First-principles data

tetragonal BaTiO3(110) on a B1 KI(110) substrate; r2SCAN+rVV10; work of separation 0.582 J m-2; shortest film–substrate distance 2.60 Å; dipole potential step across the interface 0.159 eV